Bi<sub>2</sub>Cu(SeO<sub>3</sub>)<sub>4</sub> in P2<sub>1</sub>/c / r²SCAN+U / site moments (Cu) 0.71 μB
HfNbSn in I4mm / r2SCAN meta-GGA / volume 20 Å³ per atom
CaCuVTe<sub>3</sub> in P2<sub>1</sub>/m / r²SCAN+rVV10 / electrons per atom (filled shells, Cu 3d) 9.8 / band centre from the Fermi level (filled shells, Cu 3d) -2.76 eV / electrons per atom (filled shells, V 3d) 3.8 / band centre from the Fermi level (filled shells, V 3d) -1.33 eV / electrons per atom (filled shells, Te 5s) 1.8 / band centre from the Fermi level (filled shells, Te 5s) -11.30 eV
Ni(N2H5)2(SO4)2 in P-1 / HSE06 hybrid DFT / calculated band gap 5.5 eV
BaPb<sub>2</sub>(BO<sub>3</sub>)<sub>2</sub> in P-3 / r²SCAN+rVV10 shifted to the HSE06 gap / refractive index at long wavelengths 1.84 / electronic permittivity 3.39 / refractive index at 589 nm 1.89 / birefringence at long wavelengths 0.056 / birefringence at 589 nm 0.064 / Abbe number 25
NiMn4O8 in C2/m / r²SCAN+U / site moments (Ni) -1.66 μB
TaRh2Cu in Fm-3m / r2SCAN meta-GGA / interband ε2 (0.5 eV) 37 / interband ε2 (0.75 eV) 44 / interband ε2 (1 eV) 49 / interband ε2 (1.25 eV) 44 / interband ε2 (1.5 eV) 35 / interband ε2 (2 eV) 12
YbMnIrGe<sub>2</sub> in I-4m2 / r2SCAN meta-GGA / mean Bader charge (Yb) 1.47 e / mean Bader charge (Mn) 0.65 e / mean Bader charge (Ir) -1.17 e / mean Bader charge (Ge) -0.47 e